Task: estimate the r2SCAN meta-GGA result for orthorhombic VKO3 (Pbcm).
Answer: magnetization M 0.0 Bohr magnetons per atom

Q: What does the study of a defect (r²SCAN+rVV10, against HSE06's band edges, with one trapped carrier's self-interaction removed) give for a substitutional sodium impurity at the calcium site (Na_Ca) in monoclinic Ca4PBr5 (C2/m)?
A: The E_f(defect) at EF = (EV + EC)/2 for the most favorable chemical potentials is 0.38 eV.

Task: estimate the r²SCAN+rVV10 result for the (001) surface of Ti2Bi (I4/mmm).
Answer: E_vac − EF 3.8 eV

Task: estimate the r2SCAN meta-GGA result for orthorhombic Au5Ca6Sb (Immm).
Answer: calculated band-gap energy 0.0 eV